Computed values

optB88-vdW gives Mn2CuCoSe4 (space group P-42m) (remark: doubtful: it includes the strain energy of another functional's geometry) a ΔEf of -0.29 eV/atom.
SevenNet-l3i5 (machine-learned potential) gives Ba3Zn2Sn4 (space group C2/m) ((001)-plane biaxial strain: +2%) a cell volume per atom of 34.4 Å3/atom.
PBEsol predicts that Sr2PtGe (space group R3m) has a bulk elastic modulus of 25 GPa.
MACE-MPA-0 (machine-learned potential) gives SrGaB2O6 (space group R-3) a ΔEf of -2.44 eV/atom.
WC predicts that Zr2TiCu3 (space group P4/mmm) has a total magnetic moment per atom of 0.09 Bohr magnetons per atom.
GFN1-xTB (tight binding) gives Al7P6Sb (space group Cm) (uniaxial [010] strain of +1.5%) a ΔE vs. the undeformed cell of 1.439 meV atom⁻¹ and a uniaxial stress (tension positive) of 1.388 GPa.
HSE06+D3 predicts that tetragonal BiOBr ((001)-plane biaxial strain: -1.5%) has a (001) out-of-plane strain of 2.045 %.
PBEsol predicts that SrAuSn2 (space group Cmcm) has a ΔEf of -0.61 eV/atom.
HSE06 gives SrCu (space group I4/mmm) a cell volume per atom of 33.9 Å3/atom.
PBEsol gives LaLuO3 (space group P3m1) (uniaxial [11-20] strain of +1.5%) an average lateral strain of -0.634 %.
MACE-MPA-0 (machine-learned potential) gives WIr2 (space group C2/m) a ΔEf of -0.26 eV/atom.
r²SCAN gives Pd4In2SnSb (space group Pm) a ΔEf of -0.52 eV/atom.
PBEsol predicts that V2Cu3Ni3 (space group Pmmm) (uniaxial [010] strain of +1.2%) has a calculated Eg of 0.00 eV.
DD-PBE0 gives HfTi7N8O4 (space group Imm2) a calculated smallest direct gap of 1.635 eV.
HSE06 gives Pb2HfTiO6 (space group P4/mmm) (P4/mmm chemical order, 67% hetero-pairs) a total energy with respect to the Fm-3m-ordered phase of 12.72 meV atom⁻¹.
PBEsol+DMFT predicts that Au5NiBi (space group P4/mmm) has a calculated Eg of 0.00 eV.
GW (G₀W₀@PBE) predicts that In2Ga2P3As (space group Pm) has a calculated Eg of 0.86 eV.
r²SCAN gives In2AsP (space group P4/mmm) a cell volume per atom of 21.9 Å3/atom.
r²SCAN gives Fe2Pt (space group P-3m1) (at 20 GPa) a D(E) averaged from about 0.2 eV below to about 0.2 eV above EF of 0.965 states/eV per atom, a degree of spin polarisation around EF of -72.56 % and a maximum atom-resolved spin moment of 3.053 μ_B.
r2SCANh predicts that La2C2As4ClF (space group Pm) has a calculated smallest direct gap of 1.517 eV.
PET-OMat-S (machine-learned potential) predicts that Cd2ZnS2Te (space group P3m1) (+1.5% axial strain along [1-100] at fixed cross-section) has a ΔE vs. the undeformed cell of 1.257 meV atom⁻¹ and a uniaxial stress (tension positive) of 0.971 GPa.
MACE-MPA-0 (machine-learned potential) gives Co4PdNi (space group Amm2) an isotropic shear modulus μ (Hill approximation) of 83.47 GPa, a Young's modulus (Voigt–Reuss–Hill average) of 218.4 GPa, a Poisson's ratio (Voigt–Reuss–Hill average) of 0.308, a polycrystalline longitudinal sound velocity of 5.659 km s⁻¹, an isotropic aggregate VS of 2.978 km s⁻¹ and a Debye characteristic temperature from elastic data of 435.6 K.
PET-OMAD-S (machine-learned potential) predicts that GaIn4AsSb4 (space group R3m) has a cell volume per atom of 32.3 Å3/atom.
r²SCAN predicts that Ag4Co (space group Ibam) (+1.5% uniaxial strain along [100], other dimensions held) has a D(E) averaged from about 0.2 eV below to about 0.2 eV above EF of 0.418 states/eV per atom, a degree of spin polarisation around EF of -36.15 %, a maximum atom-resolved spin moment of 2.005 μ_B, a ΔE vs. the undeformed cell of 1.219 meV atom⁻¹ and a uniaxial stress (tension positive) of 1.613 GPa.